Calculated properties

Bis(ethylcyclopentadienyl)ruthenium adsorbed on amorphous Al2O3 with 7.2 × 10¹⁴ F atoms/cm² (A = 1.11 nm², P = 10 Pa) was studied in transition-state theory on rev-vdW-DF2//r²SCAN+rVV10 (remark: not checked against measurements; one patch of a glass that a learned potential made; the slab has a lower form), where its log10 of the equilibrium fractional coverage by the intact molecule at 250 °C, ignoring reactions equals -3.6.